DFT results

crystal; system; functional; remark; result
reaction Ru(C6H6)(chd)* → Ru(C6H6)* + chd* on Ru(10-15) precovered with 1.2 chd per nm²; 1.69 nm² cell, chd: 1,3-cyclohexadiene; optB88-vdW//rev-vdW-DF2; "the same calculation in rev-vdW-DF2 missed its lab check on clean surfaces' barriers; an adsorbate's ring lies on the surface, and has nearly left its metal; DFT didn't follow the whole path"; Ea from the adsorbed reactant 0.09 eV
decomposition of Si3H8* to SiH3SiH2* + SiH3* on CH2CHCH2-covered Ni/Si-terminated NiSi(111) at 1.7 CH2CHCH2/nm²; slab cell with a surface area of 1.16 nm²; r2SCAN+rVV10//rev-vdW-DF2; "the same calculation in rev-vdW-DF2 missed its lab check on clean surfaces' barriers; getting through the layer probably has a higher barrier; the saddle is mainly another motion than the bond's breaking; the top lies below the separated reactants or products"; "Ea from the adsorbed reactant -0.13 eV; activation energy of the reverse reaction from the separately adsorbed products 1.52 eV; Ea,app (from the gas-phase reactant) -0.75 eV; ETS(covered) − ETS(clean), both relative to the gas phase -0.50 eV"
elementary step Al(CH3)2ClI* → Al(CH3)2I* + Cl* on the Al/Cu-terminated η2-CuAl(001) surface, with cell axes ordered b < c < a; -; r2SCAN+rVV10//rev-vdW-DF2; the same calculation in rev-vdW-DF2 missed its lab check; Ea from the adsorbed reactant 0.67 eV
Al(CH3)2Cl2(a) → Al(CH3)Cl2(a) + CH3(a), RuAl(110), Al/Ru termination; -; RPBE//rev-vdW-DF2; "a bond is so stretched that an adsorbate may be little more than its pieces; further bonds break past the saddle"; Ea from the adsorbed reactant 0.04 eV
loss of one Cl atom from adsorbed MoOCl3 to the Mo(110) surface, leaving MoOCl2* and Cl*, at a C2H5 precoverage of 3.6 per nm²; slab cell with a surface area of 1.12 nm²; rev-vdW-DF2; "this method missed its lab check on clean surfaces' barriers; it may split as it lands; the layer rearranges into a higher form than its reference, and a lower one may exist; further bonds break past the saddle"; Ea from the adsorbed reactant 0.10 eV
CH3OH(ads) → CH3(ads) + OH(ads) on Mo5Si3(110) with Si termination; -; optB88-vdW//rev-vdW-DF2; "the same calculation in rev-vdW-DF2 missed its lab check; a structure isn't fully relaxed"; "Ea from the adsorbed reactant 0.87 eV; Ea,app (from the gas-phase reactant) 0.20 eV"
reaction Hf(N(CH3)2)4(NH2)* → Hf(N(CH3)2)3(NH2)* + N(CH3)2* on Hf/N-terminated HfN(100); -; rev-vdW-DF2; this method missed its lab check; Ea from the adsorbed reactant 0.67 eV
CoH(PF3)2* dissociation to Co(PF3)2* + H* on the CoSi2(110) surface exposing both Co and Si; -; r2SCAN+rVV10//rev-vdW-DF2; the same calculation in rev-vdW-DF2 missed its lab check; Ea from the adsorbed reactant 0.42 eV
adsorbed CH3F → adsorbed CH3 + adsorbed F on θ-CuAl2(101) with Al/Cu termination; -; optB88-vdW//rev-vdW-DF2; the same calculation in rev-vdW-DF2 missed its lab check; "Ea from the adsorbed reactant 0.37 eV; Ea,app (from the gas-phase reactant) 0.11 eV"
reaction AlH3(N(CH3)3)* → AlH3* + N(CH3)3* on Al-terminated γ-TiAl(110) precovered with 8.8 CH3 per nm²; slab cell with a surface area of 1.37 nm²; r2SCAN+rVV10//rev-vdW-DF2; "the same calculation in rev-vdW-DF2 missed its lab check on clean surfaces' barriers; the surface itself rearranges; the layer rearranges into a lower form than its reference; it may split as it lands; counts from the reactant's rearranged layer; the search may have missed a lower arrangement of the layer; may include a further rebuilding of the surface; the layer is metastable; only an estimate, as no saddle converged; the slab's lower magnetic state isn't used"; Ea from the adsorbed reactant 0.80 eV
the reaction Ir(hfac)(CO)2* → Ir(CF3C(O)CC(CF3)O)(CO)2* + H* on Ir(211) precovered with 5.5 CH3 per nm²; 1.82 nm² cell, hfac: hexafluoroacetylacetonate; rev-vdW-DF2; this method missed its lab check on clean surfaces' barriers; "Ea from the adsorbed reactant 0.77 eV; Ea,app (from the gas-phase reactant) -1.88 eV; ETS(covered) − ETS(clean), both relative to the gas phase 0.75 eV"
Al(CH2CHCH2)I(ads) → AlI(ads) + CH2CHCH2(ads) on Ni2Al3(10-11) with Al termination; -; optB88-vdW//rev-vdW-DF2; the same calculation in rev-vdW-DF2 missed its lab check; Ea from the adsorbed reactant 0.74 eV